First-principles data

When Y3ZnAl3Si2 (P-62m) is calculated with HSEsol, the density of states within about 0.2 eV of the Fermi energy is 0.278 states/eV per atom.
We ran LAK on ZnZr2N (R-3m) and found that its density of states within about 0.2 eV of the Fermi energy is 0.422 states/eV per atom and its Fermi-surface average of vF is 4.244 10⁵ m/s.